Calculations on the adsorbed product of the step O-H* + O-SiHCl2* → (O)2SiHCl* + HCl (earlier: SiHCl3 binds at O-H and loses Cl as HCl) on amorphous SiO2 with a surface OH density of 4.1 nm⁻² (coverage 0.69 per nm²) with r²SCAN on r²SCAN+rVV10 geometries (remark: one small patch, and a learned potential made the glass; the surface is metastable, as it has a lower form; the product may have lower forms) yield a ΔE_vac relative to the adsorbate-free surface of 0.21 eV.